According to transition-state theory on HSE06-D3(BJ)//r²SCAN+rVV10, the etch step (*N)2(*NH)Si(NH2) + HF(g) → (*N)2(*NH)SiF + NH3(g) (HF replacing NH2) on a-Si3N4 surface at coverages of 4.3 nm⁻² for NH2 and 4.3 nm⁻² for NH (at the Si that starts bonded to N at 1.71, N at 1.71, N at 1.81 and N at 1.85 Å, whose 1.71 Å bond breaks, 1.16 nm² cell) (remark: r2SCAN+rVV10 missed its lab check on barriers; a proton is already shared or passed in the adsorbed state; its edge-sharing tetrahedra may be unusually reactive; one patch of a glass that a learned potential made; one site of one small amorphous model; other bonds change too; the surface is metastable, as it has a lower form) has a log₁₀ of the surface reaction rate constant k (s⁻¹) from the adsorbed state at 25 °C of -6.0, a log₁₀ of the surface reaction rate constant k (s⁻¹) from the adsorbed state at 250 °C of 2.1 and a log₁₀ of the surface reaction rate constant k (s⁻¹) from the adsorbed state at 600 °C of 6.4.
At the transition-state theory on rev-vdW-DF2//r²SCAN+rVV10 level, the reaction GeH4(g) → GeH3* + H* (dissociative adsorption; GeH3 goes to the In rest atom and H to the In adatom) at an adatom and the nearest rest atom (bare In and bare In) on clean InN(0001) with a 2×2 In-adatom reconstruction (1.30 nm² cell) (remark: r2SCAN+rVV10 missed its lab check on barriers; its electronic state is in doubt; the path was followed in a higher electronic state; the surface has already gained unpaired spins) shows a log10 k (s⁻¹) for barrier crossing from the adsorbed state, 400 °C of 8.2, a log10 k (s⁻¹) for barrier crossing from the adsorbed state, 550 °C of 8.8 and a log10 k (s⁻¹) for barrier crossing from the adsorbed state, 700 °C of 9.3.
According to transition-state theory on HSE06-D3(BJ)//r²SCAN+rVV10, the reaction O-InMe2* + O3 → O-InMe(OOOMe)* (oxidant's insertion; following O-H* + InMe3 → O-InMe2* + CH4; the grafted In is bonded to one O and one OH of the surface) on hydroxylated bixbyite In2O3(111) surface with a bridging OH density of 3.4 nm⁻² (1.78 nm² cell) (remark: not checked against measurements; a barrierless path may exist; one determinant describes ozone poorly; the saddle may be that of another motion; the surface has already gained unpaired spins) has a log10 k (s⁻¹) for barrier crossing from the adsorbed state, 100 °C of 10.7, a log10 k (s⁻¹) for barrier crossing from the adsorbed state, 200 °C of 11.1, a log10 k (s⁻¹) for barrier crossing from the adsorbed state, 300 °C of 11.4 and a log10 k (s⁻¹) for barrier crossing from the adsorbed state, 400 °C of 11.5.
According to transition-state theory on rev-vdW-DF2//r²SCAN+rVV10, the reaction O-Zr(NMe2)3* + H2S → O-Zr(NMe2)2(SH)* + HNMe2 (co-reactant's ligand exchange; following O-H* + Zr(NMe2)4 → O-Zr(NMe2)3* + HNMe2; the grafted Zr is bonded to one O and one OH of the surface) on α-cristobalite SiO2(101) at a hydroxyl coverage of 4.9 nm⁻² (one OH per silanol Si) (1.63 nm² cell) (remark: r2SCAN+rVV10 missed its lab check on barriers; the products lie above the transition state; the starting surface has a lower form) has a log10 k for the surface reaction of the adsorbed reactant (k in s⁻¹, 300 °C) of 10.0 and a log10 k for the surface reaction of the adsorbed reactant (k in s⁻¹, 400 °C) of 10.3.
According to transition-state theory on RPBE//r²SCAN+rVV10, the reaction Cl* + H* → HCl(g) (recombinative desorption) at the two atoms of one dimer (Ge-Cl and Ge-H) on otherwise clean Si(001)-2×1, with its top three layers of Ge (2.36 nm² cell) (remark: r2SCAN+rVV10 missed its lab check on barriers) has a lg(k/s⁻¹) at 400 °C of 2.8, a lg(k/s⁻¹) at 600 °C of 5.2, a lg(k/s⁻¹) at 800 °C of 6.7 and a lg(k/s⁻¹) at 1000 °C of 7.8.
According to transition-state theory on HSE06-D3(BJ)//r²SCAN+rVV10, the reaction H(g) + NH2* → NH* + H2(g) (abstraction by a radical) at a surface Si atom on otherwise H-saturated 3C-SiC(001)-2×1 slab (a neighbouring Si bears H, 1.52 nm² cell) (remark: r2SCAN+rVV10 missed its lab check on barriers; an electron probably moves on adsorption; the surface has already gained unpaired spins) has a log10 k (s⁻¹) for barrier crossing from the adsorbed state, 1100 °C of 10.5, a log10 k (s⁻¹) for barrier crossing from the adsorbed state, 1350 °C of 11.1 and a log10 k (s⁻¹) for barrier crossing from the adsorbed state, 1600 °C of 11.5.
At the transition-state theory on r²SCAN+rVV10 level, the reaction CH3* + H* → CH4(g) (recombinative desorption) at two bonded surface atoms (In-CH3 and As-H) on otherwise clean GaAs(110) (1.35 nm² cell) (remark: this method missed its lab check on barriers; a higher saddle may lie on the way) shows a lg(k/s⁻¹) at 400 °C of 1.6, a lg(k/s⁻¹) at 550 °C of 3.6 and a lg(k/s⁻¹) at 700 °C of 5.1.
According to transition-state theory on rev-vdW-DF2//r²SCAN+rVV10, the ligand transfer F* + BCl3 → Cl* + BFCl2, which hands Cl to a top La atom (originally bonded to 9 F; already with 2 Cl in place of as many F) on (0001)-oriented LaF3 surface (1.33 nm² cell) (remark: r2SCAN+rVV10 missed its lab check on barriers; other bonds change too; the products lie above the transition state; the saddle may be that of another motion) has a log10 k (k in s⁻¹) at 150 °C, starting from the adsorbed state of 9.7, a log10 k (k in s⁻¹) at 250 °C, starting from the adsorbed state of 10.2 and a log10 k (k in s⁻¹) at 350 °C, starting from the adsorbed state of 10.6.
According to transition-state theory on r²SCAN+rVV10, the reaction N-AlCl2* + NH2 → N-AlCl(NH2)* + Cl (ligand's substitution by a radical; following N-H* + AlCl3 → N-AlCl2* + HCl; the grafted Al is bonded to one N and two NH2 of the surface) on AlN (10-10) facet with one Al–NH2 bond per top Al and one N–H bond per top N (0.93 nm² cell) (remark: not checked against measurements; a barrierless path may exist; the products lie above the transition state) has a log10 k for the surface reaction of the adsorbed reactant (k in s⁻¹, 300 °C) of 6.8 and a log10 k for the surface reaction of the adsorbed reactant (k in s⁻¹, 400 °C) of 7.5.
According to transition-state theory on r²SCAN+rVV10, the reaction B(C2H5)3(g) → B(C2H5)2* + C2H5* (dissociative adsorption; B(C2H5)2 goes to the N atom and C2H5 to the Ga atom) at two top atoms that face each other across a trough (bare Ga and bare N) on bare GaN(10-10) surface (1.32 nm² cell) (remark: this method missed its lab check on barriers) has a log10 k (s⁻¹) for barrier crossing from the adsorbed state, 700 °C of 10.4, a log10 k (s⁻¹) for barrier crossing from the adsorbed state, 900 °C of 10.9 and a log10 k (s⁻¹) for barrier crossing from the adsorbed state, 1100 °C of 11.2.
According to transition-state theory on HSE06-D3(BJ)//r²SCAN+rVV10, the reaction O-GaCl2* + H2O → O-GaCl(OH)* + HCl (co-reactant's ligand exchange; following O-H* + GaCl3 → O-GaCl2* + HCl; the grafted Ga is bonded to one O and two OH of the surface) on (010)-oriented β-Ga2O3 with a hydroxylated surface, 5.8 terminal and 5.8 bridge-bonded OH per nm² (1.37 nm² cell) (remark: r2SCAN+rVV10 missed its lab check on barriers; the barrier may be largely the molecule's release from another site; the saddle may be that of another motion) has a log10 k (s⁻¹) for barrier crossing from the adsorbed state, 300 °C of 1.6 and a log10 k (s⁻¹) for barrier crossing from the adsorbed state, 400 °C of 3.1.
At the transition-state theory on rev-vdW-DF2//r²SCAN+rVV10 level, the etch step (*Ge)(*GeH)2Ge(OH) + H2O(g) + NH3(g) → (*Ge)(*GeH)Ge(OH)2 + *GeH2 + NH3(g) (H2O breaking the Ge-Ge chain bond, with NH3 as the proton's relay) on Ge(110):H (1 H per top Ge) (1.36 nm² cell) (remark: r2SCAN+rVV10 missed its lab check on barriers) shows a log₁₀ of the surface reaction rate constant k (s⁻¹) from the adsorbed state at 25 °C of -18.9, a log₁₀ of the surface reaction rate constant k (s⁻¹) from the adsorbed state at 250 °C of -5.8 and a log₁₀ of the surface reaction rate constant k (s⁻¹) from the adsorbed state at 600 °C of 1.1.